{"formula": "MoSeTe", "sg": "Cm", "case": "2D sheet, 1 layer", "xc": "r2SCAN+rVV10", "remark": "doubtful: it includes the strain energy of another functional's geometry", "cleavage energy E_cl [J/m²]": 0.26}
{"formula": "GeSb2Te4", "sg": "R3m", "case": "2D sheet, 1 layer", "xc": "rev-vdW-DF2", "cleavage energy E_cl [J/m²]": 0.39}
{"formula": "Ge5SiAsP5", "sg": "Cm", "case": "2D sheet, 3 layers", "xc": "PBE+D3(BJ)", "cleavage energy E_cl [J/m²]": 0.52}
{"formula": "ZrS2", "sg": "P6_3mc", "case": "2D sheet, 2 layers", "xc": "DFT (LDA)", "cleavage energy E_cl [J/m²]": 0.25}
{"formula": "1T-SnSe2", "sg": "P-3m1", "case": "sheet, 2 layers", "xc": "DFT (LDA)", "cleavage energy E_cl [J/m²]": 0.21}
{"formula": "Hf2Sn2Se3S5", "sg": "Cm", "case": "2D sheet, 1 layer", "xc": "PET-OMAD-S+D3(BJ) (machine-learned potential)", "cleavage energy E_cl [J/m²]": 0.56}
{"formula": "CdI2-type IrTe2", "case": "2D sheet, 1 layer", "xc": "PBE+D3(BJ)", "cleavage energy E_cl [J/m²]": 1.11}
{"formula": "Sb2Te3", "sg": "R-3m", "case": "sheet, 2 layers", "xc": "DFT (LDA)", "cleavage energy E_cl [J/m²]": 0.36}
{"formula": "PbGa2GeTe2", "sg": "C2/m", "case": "2D sheet, 2 layers", "xc": "r2SCAN+D3(BJ)", "cleavage energy E_cl [J/m²]": 0.25}
{"formula": "AlScO3", "sg": "P3m1", "case": "2D sheet, 3 layers", "xc": "MACE-MPA-0+D3(BJ) (machine-learned potential)", "cleavage energy E_cl [J/m²]": 1.24}
{"formula": "WMoTe4", "sg": "C2/m", "case": "sheet, 1 layer", "xc": "PET-OMat-S+D3(BJ) (machine-learned potential)", "cleavage energy E_cl [J/m²]": 0.58}
{"formula": "tetradymite-type Bi2SeTe2", "case": "2D sheet, 2 layers", "xc": "r2SCAN+D3(BJ)", "cleavage energy E_cl [J/m²]": 0.31}
{"formula": "Sn3SiS8", "sg": "C2/m", "case": "2D sheet, 1 layer", "xc": "PBE+D3(BJ)", "cleavage energy E_cl [J/m²]": 0.33}
{"formula": "InSb2S4Cl", "sg": "C2/m", "case": "sheet, 1 layer", "xc": "PET-OMAD-S+D3(BJ) (machine-learned potential)", "cleavage energy E_cl [J/m²]": 0.71}
{"formula": "SnGeSeTe", "sg": "Pm", "case": "2D sheet, 1 layer", "xc": "r2SCAN+rVV10", "cleavage energy E_cl [J/m²]": 0.40}
{"formula": "PbTiCl3I3", "sg": "P3", "case": "sheet, 2 layers", "xc": "PET-OMat-S+D3(BJ) (machine-learned potential)", "cleavage energy E_cl [J/m²]": 0.19}
{"formula": "α-GeSe", "case": "2D sheet, 1 layer", "xc": "rev-vdW-DF2", "cleavage energy E_cl [J/m²]": 0.48}
{"formula": "W2Mo2S5Te3", "sg": "Cm", "case": "2D sheet, 2 layers", "xc": "PET-OMat-S+D3(BJ) (machine-learned potential)", "cleavage energy E_cl [J/m²]": 0.48}
{"formula": "GaSe", "sg": "P-6m2", "case": "sheet, 2 layers", "xc": "SevenNet-l3i5+D3(BJ) (machine-learned potential)", "cleavage energy E_cl [J/m²]": 0.32}
{"formula": "HfSSe", "sg": "R3m", "case": "2D sheet, 1 layer", "xc": "SevenNet-l3i5+D3(BJ) (machine-learned potential)", "cleavage energy E_cl [J/m²]": 0.41}
{"formula": "BiSbSe2Te", "sg": "C2/m", "case": "2D sheet, 2 layers", "xc": "PBE+D3(BJ)", "cleavage energy E_cl [J/m²]": 0.42}
{"formula": "beta-GaS", "case": "2D sheet, 2 layers", "xc": "PBE+D3(BJ)", "cleavage energy E_cl [J/m²]": 0.29}
{"formula": "Zr2SnPtS8", "sg": "C2/m", "case": "2D sheet, 2 layers", "xc": "CHGNet 0.3.0+D3(BJ) (machine-learned potential)", "cleavage energy E_cl [J/m²]": 0.47}
{"formula": "Janus SnSSe", "sg": "P3m1", "case": "sheet, 5 layers", "xc": "DFT (LDA)", "cleavage energy E_cl [J/m²]": 0.20}